Compound  Space group  Theory  Calculated band-gap energy [eV]
Hf2MoZn2  Cmmm  BEEF-vdW  0.00